Simulation summary

Compound, Space group, Functional, ΔEf [eV per atom]
ZnAl, P4/nmm, DFT-r2SCAN, 0.02
ordered CrBr1.5Cl1.5, R3, r2SCAN+U+rVV10, -1.20
ordered LaTa1.5Nb1.5O9, P-6, DFT-r2SCAN, -2.94
Na16Hg3Te8, R-3m, DFT-r2SCAN, -0.97